Crystal & Space group & Case & Method & Atomic volume [Å³/atom] \\
\hline
zinc-blende BeS & F-43m & -2% biaxial strain in the (111) plane & r²SCAN+D3(BJ) & 14 \\